Computed values

Calculations on the homogeneous gas reaction OsO4 + H2 → OsH(O)3(OH) (addition route) with PBE0-D3(BJ)//ωB97X-D3(BJ) (remark: not checked against measurements; a species has a lower, rearranged form) yield a heat of reaction ΔH at 298 K of 55.9 kJ mol⁻¹.
With ωB97M-V//PBE0-D3(BJ), we obtain for the gas-phase reaction Zn(iPr-amd)2 + H2O → Zn(OH)(iPr-amd) + HiPr-amd (iPr-amd: N,N'-diisopropylacetamidinato) (remark: not checked against measurements) a heat of reaction at 298 K (ΔH, negative if exothermic) of 49.3 kJ mol⁻¹, a Gibbs free energy change of the reaction at 298 K and 1 bar of 32 kJ mol⁻¹, a Gibbs free energy change of the reaction at 500 K and 1 bar of 17 kJ mol⁻¹ and a Gibbs free energy change of the reaction at 700 K and 1 bar of 2 kJ mol⁻¹.
Calculations on H + MoI4 → HI + MoI3 (abstraction, gas phase) with PW6B95-D3(BJ)//ωB97X-D3(BJ) (remark: the same calculation in ωB97M-V missed its lab check on transition metals' reaction enthalpies) yield a heat of reaction ΔH at 298 K of -64.2 kJ mol⁻¹.
With ωB97M(2)//PBE0-D3(BJ), we obtain for the gas-phase reaction Se(NHMe)2 → SeH(NHMe) + HN=CH2 (remark: not checked against measurements) a heat of reaction at 298 K (ΔH, negative if exothermic) of 70.8 kJ mol⁻¹.
Calculations on the gas-phase reaction Ru(EtCp)(dmpd) + NH3 → Ru(dmpd)(NH2) + EtCpH (dmpd: 2,4-dimethylpentadienyl) with ωB97M-V//PBE0-D3(BJ) (remark: not checked against measurements) yield a heat of reaction at 298 K (ΔH, negative if exothermic) of 250.4 kJ mol⁻¹, a Gibbs free energy change of the reaction at 298 K and 1 bar of 234 kJ mol⁻¹, a Gibbs free energy change of the reaction at 500 K and 1 bar of 223 kJ mol⁻¹ and a Gibbs free energy change of the reaction at 700 K and 1 bar of 212 kJ mol⁻¹.
With r²SCAN-D4//ωB97X-D3(BJ), we obtain for the gas-phase ligand exchange Sn(N(CH3)2)4 + AlH3 → SnH(N(CH3)2)3 + AlH2(N(CH3)2) (remark: not checked against measurements) a heat of reaction ΔH at 298 K of -101.9 kJ mol⁻¹.
With rev-vdW-DF2//PBE0-D3(BJ), we obtain for the gas-phase reaction Al(MeCp)I2 → AlI2 + MeCp (remark: not checked against measurements) a ΔH_rxn at 298 K of 282.8 kJ mol⁻¹.
Calculations on the abstraction reaction MoOF4 + SiCl3 → MoOF3 + SiCl3F in the gas phase with CCSD(T)//ωB97X-D3(BJ) (remark: the same calculation in ωB97M-V missed its lab check on transition metals' reaction enthalpies) yield a heat of reaction ΔH at 298 K of -221.2 kJ mol⁻¹.
Calculations on the exchange reaction MoF6(g) + AlI3(g) → MoF5I(g) + AlFI2(g) with PBE0-D3(BJ)//ωB97X-D3(BJ) (remark: not checked against measurements) yield a heat of reaction ΔH at 298 K of 5.8 kJ mol⁻¹.
With r²SCAN-D4//ωB97X-D3(BJ), we obtain for the gas-phase reaction HF + Si(OH)3(Si(OH)3) → SiH(OH)3 + SiF(OH)3 (second reactant: a molecular model of an oxygen vacancy, which is an Si-Si bond; surface modeled: silica) (remark: not checked against measurements) a heat of reaction ΔH at 298 K of -177.8 kJ mol⁻¹.
Calculations on the vapor-phase oxidative addition (OA) step Ru(C6H6) + SiH2Cl2 → Ru(SiH2Cl)(C6H6)Cl with CCSD(T)//ωB97X-D3(BJ) (ωB97X-V for some structures) (remark: the same calculation in ωB97M-V missed its lab check on transition metals' reaction enthalpies) yield a heat of reaction ΔH at 298 K of -212.8 kJ mol⁻¹.
Calculations on the gas-phase reaction Ir(thd)(CO)2 + H2 → IrH(CO)2 + Hthd (thd: 2,2,6,6-tetramethyl-3,5-heptanedionato) with ωB97M(2)//PBE0-D3(BJ) (remark: not checked against measurements) yield a heat of reaction at 298 K (ΔH, negative if exothermic) of 204.3 kJ mol⁻¹.
Calculations on the gas-phase reaction Al(CH3CH(CH2)CH3)I2 → Al(CH3)I2 + CH3CHCH2 with CCSD(T)//PBE0-D3(BJ) (remark: not checked against measurements) yield a ΔH_rxn at 298 K of 80.5 kJ mol⁻¹.
Calculations on the gas-phase reaction Al(CH3)3 + cyclo[OSiH2OSiH2OSiH2] → Al(OSiH2OSiH2OSiH2CH3)(CH3)2 (second reactant: a molecular model of a siloxane ring of three Si; surface modeled: silica) with ωB97M-V//ωB97X-D3(BJ) (remark: not checked against measurements; the new group bends back onto the metal, which a surface may not allow) yield a heat of reaction ΔH at 298 K of -123.6 kJ mol⁻¹, a reaction free energy ΔG at 100 °C and 1 bar of -61.5 kJ mol⁻¹, a reaction free energy ΔG at 200 °C and 1 bar of -45.5 kJ mol⁻¹, a reaction free energy ΔG at 300 °C and 1 bar of -29.9 kJ mol⁻¹ and a reaction free energy ΔG at 400 °C and 1 bar of -14.6 kJ mol⁻¹.
With PBE0-D3(BJ)//ωB97X-D3(BJ), we obtain for the gas-phase reaction MoCl5 + SiF(OH)(OSiH3)2 → Mo(OSiF(OSiH3)2)Cl4 + HCl (second reactant: a molecular model of a silanol beside a fluoride; surface modeled: silica) (remark: not checked against measurements) a heat of reaction ΔH at 298 K of -35.0 kJ mol⁻¹.
Calculations on the gas-phase reaction GeI4 + NH3 → GeI3(NH2) + HI with PBE0-D3(BJ) (remark: not checked against measurements) yield a heat of reaction at 298 K (ΔH, negative if exothermic) of 67.5 kJ mol⁻¹ and an entropy of reaction at 298 K and 1 bar of 25 J/(mol K).